Calculated properties

We ran PBEsol on the (010) surface of Cd2ZnSeTe2 (Imm2) (8.8 Å film) and found that its E_vac − E_CBM is 4.06 eV. When a neutral vacancy on the lithium sublattice (site 1 of 2) in ZrLi2TeO6 (R3, rhombohedral) (relative to the pure elements, supercell of 40 atoms) is calculated with r2SCAN, the formation enthalpy is 5.48 eV.